Calculated properties

orthorhombic AuBa<sub>2</sub>Se in No. 63, (001)-oriented surface, film thickness 11.8 Å / vdW-DF3-opt2 / work function 2.68 eV
Bi<sub>2</sub>InSbTe<sub>6</sub>, (010) surface slab, ~10 Å thick, indexed on the ordered crystal's axes, outermost Sb replaced by V / r2SCAN / work function 4.26 eV
tetragonal IrTi<sub>2</sub>V<sub>2</sub> in No. 139, (110)-oriented surface, film thickness 8.6 Å / BLYP / work function 3.54 eV
hexagonal Au<sub>2</sub>Cu<sub>3</sub>In in No. 189, (10-10)-oriented surface, film thickness 8.5 Å / optPBE-vdW / work function 5.10 eV
orthorhombic FeNi<sub>2</sub> in No. 63, (001)-oriented surface, film thickness 7.0 Å / HSE06 (remark: doubtful: the cells may be in different spin or electronic states, so their differences needn't come from the stated change) / work function 4.27 eV
tetragonal NbSe<sub>4</sub> in No. 124, (100)-oriented surface, film thickness 5.9 Å / PBEsol / work function 4.40 eV
IrNb, (001) surface slab, thickness of about 10 Å, with substitution of the outermost Nb by Ta / r2SCAN / work function 4.27 eV
triclinic Ni<sub>4</sub>Pt<sub>7</sub> in No. 2, (100)-oriented surface, film thickness 4.5 Å / BEEF-vdW / work function 5.65 eV
F<sub>7</sub>In<sub>3</sub>Se, neutral vacant F site (site 1 of 3) in a sheet, cell size N<sub>atoms</sub> = 33 / PBEsol (remark: doubtful) / work function 4.48 eV
hexagonal Al<sub>3</sub>IrNi<sub>2</sub>Y<sub>3</sub> in No. 189, (10-10)-oriented surface, film thickness 18.1 Å / r2SCAN-L / work function 3.03 eV
rhombohedral MoO<sub>2</sub>Sc in No. 166, (11-20)-oriented surface, film thickness 9.1 Å / PBEsol (remark: doubtful: the cell isn't fully relaxed) / work function 2.62 eV
tetragonal In<sub>5</sub>Rh<sub>2</sub>Zn in No. 84, (001)-oriented surface, film thickness 7.1 Å / vdW-DF3-opt2 / work function 4.30 eV
Ba<sub>3</sub>PtSr<sub>2</sub>, (100) surface slab, ~9 Å thick, indexed on the ordered crystal's axes / r2SCAN / work function 2.46 eV
trigonal Co<sub>2</sub>La<sub>6</sub>Ni in No. 162, (11-20)-oriented surface, film thickness 10.3 Å / mBEEF / work function 2.60 eV
tetragonal Cr<sub>2</sub>O<sub>6</sub>Te in No. 136, (001)-oriented surface, film thickness 18.3 Å / PBEsol / work function 6.50 eV
V5MnRu4 in P4/mmm, (101) surface, 11.5 Å film / r2SCAN / work function 3.96 eV
monoclinic Ag<sub>3</sub>AuBa<sub>3</sub> in No. 12, (100)-oriented surface, film thickness 11.2 Å / rMS-RPBEl / work function 2.17 eV
monoclinic FeSc<sub>5</sub> in No. 12, (100)-oriented surface, film thickness 15.3 Å / vdW-DF-C09 / work function 2.43 eV
tetragonal AgHfZr in No. 107, (100)-oriented surface, film thickness 6.4 Å / r2SCAN+D3(BJ)-ATM+SOC / work function 3.44 eV
rhombohedral AgGaZn<sub>2</sub> in No. 160, (11-20)-oriented surface, film thickness 4.4 Å / r2SCAN / work function 4.34 eV
trigonal LaNi<sub>2</sub>ScSi<sub>2</sub> in No. 164, (11-20)-oriented surface, film thickness 6.2 Å / EV93 / work function 3.31 eV
Zr3W3N4 in C2, (100) surface, 11.8 Å film / r2SCAN / work function 3.34 eV
tetragonal IrRhTi<sub>4</sub> in No. 123, (101)-oriented surface, film thickness 8.7 Å / HSE06 / work function 3.32 eV
Fe<sub>2</sub>PdTi<sub>3</sub>, (110) surface slab, ~8 Å thick, indexed on the ordered crystal's axes, outermost Fe replaced by Mn / AM05 / work function 3.98 eV
cubic AlY<sub>2</sub>Zn in No. 225, (110)-oriented surface, film thickness 5.0 Å / HISS / work function 3.49 eV
MoIr5 in C2/m, (100) surface, 12.2 Å film / r2SCAN / work function 4.80 eV
orthorhombic AlPt<sub>2</sub>Sc<sub>3</sub> in No. 71, (100)-oriented surface, film thickness 5.3 Å / HSE06 / work function 3.53 eV
tetragonal Sc<sub>5</sub>SiTe<sub>4</sub> in No. 87, (100)-oriented surface, film thickness 13.6 Å / PBEsol / work function 3.33 eV
Ir2RhCo3 in P3m1, (11-20) surface, 6.6 Å film / r2SCAN / work function 4.51 eV
In<sub>2</sub>PdSc, (001) surface slab, ~11 Å thick, indexed on the ordered crystal's axes, outermost In replaced by Al / r2SCAN / work function 4.20 eV
Ti3TaIn2C2 in P3m1, (11-20) surface, 7.8 Å film / r2SCAN / work function 3.53 eV
Ti2WB2, (100) film, about 9 Å thick (on the ordered crystal's own axes), with Sc for the outermost Ti / r2SCAN / work function 3.40 eV